DFT (PBEsol) gives the (110) surface plane of chalcopyrite Ga0.5Al0.5As (10.0 Å slab) an E_surf of 0.77 J/m^2.

r2SCAN+rVV10 gives the (100) surface plane of FePd8 [I4/mmm] (8.2 Å slab) a net magnetic moment μ of 0.74 μ_B/atom.

DFT (PBEsol) predicts that a (10-10) film of AgSnY (approximately 8 Å thick) has a cell parameter a of 4.665 Å, a b lattice parameter of 7.293 Å, an average nearest-neighbor distance of 2.877 Å and a vertical distance between the top and bottom atoms of 6.774 Å.

PBEsol+D3(BJ) gives ordered Sn0.5Ge0.5SSe [Cm] (remark: doubtful: it includes the strain energy of another functional's geometry) a formation energy of -0.35 eV/atom.

DFT (r2SCAN) predicts that a neutral H vacancy (V_{H}) in CsHSe [R3m] (simulation box of 36 atoms) has a net spin magnetization integrated over the cell of 1 μB and a highest spin moment of any atom of 0.862 μB.

HSE06+BSE gives RbScGaF7 [Amm2] an E_b (lowest direct exciton) of 1.521 eV, a lowest bright exciton energy of 6.181 eV and an index of refraction at 589 nm (excitons included) of 1.603.

vdW-DF-cx gives the (100) surface plane of CrRuTa6 [I4/mmm] (11.2 Å slab) a calculated energy band gap of 0.00 eV.

hybrid DFT (HSE06) gives the (010) surface of brookite TiO2 [Pbca] (9.2 Å film) a calculated energy band gap of 4.10 eV. Experimentally, bulk TiO2 (brookite, Pbca) has a band gap of 3.0 eV.

hybrid DFT (HSE06) gives TiV [P4/nmm] (remark: doubtful: it includes the strain energy of another functional's geometry) a formation energy of 0.06 eV/atom.

DFT (PBEsol) predicts that Zn5S2SeTe2 [R3m] has a formation energy of -0.57 eV/atom.

DFT (r2SCAN) predicts that the (0001) surface plane of Ta3W [R-3m] (5.6 Å slab) has a WF of 3.75 eV.

MGGAC gives AsGa3NSb [Imm2] a calculated energy band gap of 0.00 eV.